formula, case, method, remark, (1+/1-) thermodynamic transition level below the conduction band edge [eV]
nitrogen substituting for oxygen in amorphous InGaZnO4 with a low density of 5.53 g/cm³, O site originally coordinated by two Zn at 1.84 and 1.87 Å and one In at 2.11 Å, r2SCAN meta-GGA, "a learned potential made the glass; not checked against measurements, and a related check on crystals missed; the RPA puts such levels lower in energy; one site in one model; may include the glass's own relaxation", 0.49